DFT results

a-InGaZnO (In:Ga:Zn = 1:3:2), Ga atom (bonded to 4 O; 3.17 Å from the defect) at interstitial H (charge +1; as a hydroxyl; nearest metals Ga at 2.4 Å, In at 2.6 Å, Ga at 2.7 Å, Zn at 2.9 Å and Ga at 3.2 Å) / r2SCAN meta-GGA (remark: not checked against measurements; a learned potential made the glass; without the cell's charged background, about 0.2 eV higher per unit of positive charge; with the core hole its sign may differ) / Ga 1s BE shift (initial state only) vs. mean Ga BE of the defect-free film 0.09 eV / defect-induced initial-state shift in the Ga 1s binding energy of the same atom 0.04 eV
surface Al(CH3)3 splitting into Al(CH3)2 and CH3, all adsorbed, on Al/Rh-terminated RhAl(110) precovered with 3.0 CH2CHCH2 per nm², supercell area of 1.01 nm² / rev-vdW-DF2 (remark: this method missed its lab check on clean surfaces' barriers; the barrier may be too high, as the path starts above the reactants' lowest state; the saddle has no imaginary mode on a rigid slab; the layer rearranges into a higher form than its reference, and a lower one may exist; the clean surface's value is doubtful) / ΔΔE_TS (covered − clean, each vs. gas phase) 1.15 eV